Simulation summary

Ta diffusion along the Σ5(210)[001] STGB in fcc Rh / RPBE (remark: the same calculation in r2SCAN missed its lab check) / migration barrier of the pair of substitutional Ta and a vacancy on Rh sites (along [001]): 1.09 eV / migration barrier of the pair of substitutional Ta and a vacancy on Rh sites (along [1-20]): 1.30 eV / migration barrier of the Ta interstitial or interstitialcy (along [001]): 1.19 eV / migration barrier of the Ta interstitial or interstitialcy (along [1-20]): 1.48 eV